At the DFT (r2SCAN) level, an O atom (bonded to 1 Ga and 3 Zn; 3.51 Å from the defect) at an O vacancy (charge 0; the missing O was bonded to 1 Ga and 2 Zn; nearest metals Ga at 1.5 Å, Zn at 1.5 Å, Zn at 2.1 Å, Ga at 3.2 Å and Zn at 3.4 Å) in amorphous gallium-zinc oxide (1:2 Ga:Zn) (remark: not checked against measurements; a learned potential made the glass; with the core hole its sign may differ) shows an initial-state O 1s binding-energy shift (relative to its element's mean in the defect-free film) of -0.10 eV and an initial-state O 1s binding-energy shift (relative to the same atom without the defect) of -0.03 eV.
At the r2SCAN molecular dynamics level, the recoil ejection of Cl from the surface of aminated monoclinic HfO2(001), with 3.8 bridging NH2 and 3.8 bridging OH per nm², then modified (added HCl: 1.9 per nm²) (individual trajectory of chlorine recoiling perpendicularly outward from 0.96 Å below the slab's highest atom, initial kinetic energy 6.975 eV, 2 Cl–Hf bonds to the surface, 0 K, 1.06 nm² cell) shows a kinetic energy of the Cl along the normal (at 65.68 fs) of 3.89 eV, a kinetic energy of the Cl along the normal (at 77.68 fs) of 3.51 eV, a kinetic energy of the Cl along the normal (at 89.68 fs) of 3.17 eV and a kinetic energy of the Cl along the normal (at 101.68 fs) of 2.89 eV.
According to PBEsol ΔSCF on HSE06 geometries, an Al atom (bonded to 1 H at 1.73 Å and 4 N at 1.93 to 1.97 Å; bonded to the added H; 4.0 Å into the Al0.25Ga0.75N from the interface at the N face (000-1) of Al0.25Ga0.75N) at interstitial H (charge -1; 4.5 Å into the Al0.25Ga0.75N from the interface at the N face (000-1) of Al0.25Ga0.75N) in a stack of SiO₂/Al₀.₂₅Ga₀.₇₅N (polar faces) (remark: atoms' shifts narrowly missed their lab check; one small model of the interface; the frozen core made Al's shifts 12% off in test molecules) has a core-level Al 2p binding-energy shift (relative to the mean line inside the Al0.25Ga0.75N without the defect) of -0.67 eV, an initial-state part of the Al 2p shift (relative to the mean line inside the Al0.25Ga0.75N without the defect) of -0.63 eV and a final-state (screening) part of the Al 2p shift (relative to the mean line inside the Al0.25Ga0.75N without the defect) of -0.04 eV.
At the r2SCAN+rVV10//rev-vdW-DF2 level, splitting of CCHCHCC* into CHCHC* + C2* on the mixed silicon/titanium-terminated Ti₅Si₃(0001) surface (remark: not checked against measurements; run without spin, with rev-vdW-DF2's change with spin added; the program warned about an electronic state; an adsorbed atom has sunk below the surface) shows a reaction energy (each species adsorbed separately) of -2.46 eV.
According to r2SCAN+rVV10, the band of the rock of CH3 bonded to C (mixed with the bend of CH bonded to two C and three Mo; bend of CH bonded to two C, Mo and Pt; one mode per cell) at the reacting site after the step Pt(MeCp)Me3 → Pt(MeCp)Me2* + Me* on clean Mo(110) surface (lateral cell size 1.1 nm²) (remark: such values missed their lab check in r2SCAN+rVV10; other bonds also changed, which the equation doesn't show; the product may have lower forms) has a harmonic wavenumber of 1022 cm-1.
At the transition-state theory on ωB97M-V//r2SCAN+rVV10 level, the etch step SF4(g) → F (on 1 W) + SF3 (on 1 O) (SF4 breaking its S-F bond) on clean (001)-oriented slab of monoclinic WO₃ (lateral cell area of 1.08 nm²) (remark: not checked against measurements; a higher saddle may lie on the way) shows a log10 of the rate of crossing the barrier in s⁻¹ (from the gas at 1 Torr, per free site, 250 °C) of -6.3, a log10 of the rate of crossing the barrier in s⁻¹ (from the gas at 1 Torr, per free site, 600 °C) of -3.5, a log10 of the rate constant of crossing the barrier in s⁻¹ (from the adsorbed state, 25 °C) of -13.9, a log10 of the rate constant of crossing the barrier in s⁻¹ (from the adsorbed state, 250 °C) of -2.7 and a log10 of the rate constant of crossing the barrier in s⁻¹ (from the adsorbed state, 600 °C) of 3.3.
According to r2SCAN+rVV10//rev-vdW-DF2, Al(N(CH₃)₃)_ads → Al_ads + N(CH₃)₃_ads on Ni₂Al₃(101̄1) (Al termination) (remark: this method puts whole depositions too far uphill) has a reaction energy (each species adsorbed separately) of -0.04 eV.
According to hybrid DFT (HSE06), a complex of a scandium atom occupying an aluminum lattice site and a nitrogen vacancy in 2H-aluminium nitride (charge -1, spin 1, about Cs symmetry, nucleus: Al with 4 N at 1.86 to 1.93 Å, 3.05 Å from the atom with the most spin) (remark: the isotropic part lacks core polarization) has a principal ²⁷Al hyperfine value (smallest in size) of -2.54 MHz, a principal ²⁷Al hyperfine value (middle in size) of -6.39 MHz and a principal ²⁷Al hyperfine value (largest in size) of -6.43 MHz.
At the r2SCAN+rVV10//rev-vdW-DF2 level, the reaction of adsorbed Al(C₂H₅)₂ with adsorbed CuCl to form adsorbed Al(C₂H₅)₂Cl and an adsorbed copper atom on Al/Cu-terminated θ-CuAl₂(101) (remark: this method puts whole depositions too far uphill) shows a reaction energy (each species adsorbed separately) of -0.33 eV.
According to G0W0@ωB97X-D3(BJ)//ωB97X-D3(BJ), gaseous InH2Br (name: bromodihydridoindium) (remark: not checked against measurements) has a binding energy of occupied level 2 (counted from the highest, with levels of like energy grouped) of 10.6 eV, a binding energy of occupied level 3 (counted from the highest, with levels of like energy grouped) of 11.2 eV, a binding energy of occupied level 4 (counted from the highest, with levels of like energy grouped) of 11.8 eV, a binding energy of occupied level 5 (counted from the highest, with levels of like energy grouped) of 14.9 eV, a binding energy of occupied level 6 (counted from the highest, with levels of like energy grouped) of 23.3 eV and a binding energy of occupied level 7 (counted from the highest, with levels of like energy grouped) of 25.4 eV.
At the DFT (LDA) level, Ruddlesden-Popper Sr5Zr4O13 (stress-free, space group Cmc21, the ideal Ruddlesden-Popper cell's axes a ≤ b, single domain at 0 K and fixed strain) (remark: not checked against measurements) shows a lowest principal static permittivity of 23.0, a middle principal static permittivity of 28.5 and a highest principal static permittivity of 32.1.
According to DFT (r2SCAN), zirconium at the Σ5 (310)[001] symmetric tilt grain boundary in fcc rhodium (Rh substitutional site, 2.9 Å off the boundary plane, 1 solute/0.91 nm²) (remark: this method missed its lab check) has a segregation energy from a substitutional site in bulk Rh (negative if bound) of -0.02 eV.
At the hybrid DFT (HSE06) level, a Si3≡Si• dangling bond near the HfO₂/Si(001) interface (0.7 Å into the Si from interface 2, the lower (001) face of Si against HfO2, total charge 0, reaction: Si• + H2S → Si-SH + H) (remark: one path at one site in one model; a route with other bond changes is lower; the released atom ends up bonded, not free; the reactants have a lower arrangement; not checked against measurements) shows a forward barrier of 0.22 eV.
At the RPBE at r2SCAN's lattice level, a complex of a nitrogen atom occupying an oxygen lattice site and a zirconium atom occupying a lanthanum lattice site in hexagonal lanthanum(III) oxide (P3̄m1) (charge 0, at a 4-fold site of O, C3v symmetry, local vibrational mode: the 2nd highest of 2, mostly of atoms other than the defect's N) (remark: its lab check passed, but had no case like this; may lie within the host's longitudinal optical band) shows a harmonic wavenumber of 552 cm-1.
According to HSE06 on r2SCAN geometries, an H atom (of a hydroxyl; nearest O at 0.972 and 2.58 Å; its O has In at 2.16 Å (which has 5 O), In at 2.29 Å (6 O), In at 2.46 Å (6 O)) at interstitial H (charge +1; as a hydroxyl; nearest metals In at 2.7 Å, In at 2.7 Å, In at 2.7 Å, In at 3.2 Å and In at 3.2 Å) in In-Ga-Zn oxide (amorphous, 10:1:1 metal atomic ratio) (remark: such values missed their lab check, which had only other elements; a learned potential made the glass; the structure isn't a minimum in HSE06) has a quadrupole coupling C_Q of ²H of 0.286 MHz and a field-gradient asymmetry η of 0.02.
At the optB86b-vdW level, bilayer In₂Te₃ in the α-In₂Se₃ structure with oppositely polarized layers (octahedral sides inward, AbBcA BaCcB stacking) (stacking listed bottom to top, anions in uppercase) (remark: not checked against measurements; a layer's own planes slip at some shifts, so it may keep its form only by symmetry) shows an electrostatic potential step (vacuum above minus below) of 63.1 mV, an interlayer shear mode of rigid layers of 12.4 cm-1, an interlayer breathing mode of rigid layers of 19.5 cm-1 and a mean electrostatic potential at the upper layer's atoms minus the lower's of 65.4 mV.